PET-MAD-S 1.6 (machine-learned potential) run on tetragonal ScAg2In4 (space group P4/mmm) finished: V/N = 22.2 Å³ per atom
DFT (PBEsol) run on Cu3Au-type TiIr3 finished: electronic density of states near the Fermi level (within about 0.4 eV) = 0.718 states/eV per atom, G_H = 184.4 GPa, VRH Young's modulus = 466.0 GPa, elastic constant C11 = 480.9 GPa, elastic constant C12 = 252.3 GPa, elastic constant C44 = 254.1 GPa